We ran PW91 on NbSiC2 (P3m1, no. 156) and found that its DOS within ~0.4 eV of EF is 0.312 states/eV per atom.

We ran GGA-PBE on SnPbGe2P2As2 (Cm) and found that its DOS within ~0.4 eV of EF is 0.329 states/eV per atom.

When Al4N3P (P3m1, no. 156) is calculated with PBE+D3(BJ) (remark: doubtful), the DOS within ~0.4 eV of EF is 0.372 states/eV per atom.

We ran GGA-PBE on TaNb5AsP5 (Cm) (+2.25% shear strain between [001] and [010]) and found that its DOS within ~0.4 eV of EF is 0.262 states/eV per atom.

We ran LDA (VWN) on intermetallic KCo2Zn9 (P6/mmm, no. 191) (under 9 GPa) and found that its DOS within ~0.4 eV of EF is 0.647 states/eV per atom.

When ZrTaTi6Si8 (Pmm2) is calculated with TPSS, the DOS within ~0.4 eV of EF is 0.592 states/eV per atom.

We ran rev-vdW-DF2 on Nb2WMoS8 (niobium tungsten molybdenum sulfide) (Pmm2, no. 25) (keeping the Nb2WMoSe8 lattice) (remark: doubtful: the average over energy may be far from the value at the Fermi level itself, and can even change the other way) and found that its DOS within ~0.4 eV of EF is 0.422 states/eV per atom.

We ran rSCAN on Ge6Si5C (P3m1) (at 20 GPa) and found that its DOS within ~0.4 eV of EF is 0.079 states/eV per atom.

We ran GGA-PBE on NbTaV2O8 (Pm) (+1% biaxial strain in the (001) plane) and found that its DOS within ~0.4 eV of EF is 0.398 states/eV per atom, its spin polarization near EF is 76.24 %, its largest single-site spin moment (m_max) is 1.790 μ_B, its E(ε) − E(0) is 1.780 meV atom⁻¹ and its average in-plane stress (tensile positive) is 2.568 GPa.

We ran GGA-PBEsol on MgCuZn4O6 (magnesium copper zinc oxide) (P3m1, no. 156) (remark: doubtful) and found that its DOS within ~0.4 eV of EF is 0.257 states/eV per atom.

When Pb2Ge2SSe7 (Cm, no. 8) (keeping the Sn2Ge2SSe7 lattice) is calculated with vdW-DF-cx, the DOS within ~0.4 eV of EF is 0.484 states/eV per atom.

We ran r²SCAN on LiNiP2O7 (C2) (+1.6% biaxial strain in the (100) plane, other dimensions held) and found that its DOS within ~0.4 eV of EF is 0.321 states/eV per atom, its spin polarization near EF is 13.75 %, its largest single-site spin moment (m_max) is 1.065 μ_B, its E(ε) − E(0) is 4.440 meV atom⁻¹ and its average in-plane stress (tensile positive) is 4.110 GPa.